DFT results

[LAK with a full core hole on r²SCAN geometries] amorphous In-Ga-Zn oxide (In:Ga:Zn = 1:3:6), O atom (neighbours Ga at 1.83 Å (which has 4 O), Zn at 2.05 Å (4 O), Zn at 2.20 Å (4 O), In at 2.24 Å (5 O); 3.28 Å from the defect) at an O vacancy (charge +2; the missing O was bonded to 1 Ga and 3 Zn; nearest metals Zn at 2.1 Å, Zn at 2.4 Å, Ga at 2.5 Å, Ga at 2.9 Å and Zn at 3.2 Å), 1 eV broadening, energy scale calibrated to ZnO's measured peak (remark: such values missed their lab check; a learned potential made the glass; the structure isn't a minimum in HSE06; includes a lasting rearrangement of the glass): X-ray absorption onset E_onset at the O K edge (0.25 Mb criterion) = 532.01 eV, center of mass of the O K-edge XAS spectrum between 528 and 548 eV = 538.27 eV, O K-edge XAS peak position (1st of 2 peaks) = 533.5 eV, position of the 2nd of 2 oxygen K-edge absorption peaks = 536.5 eV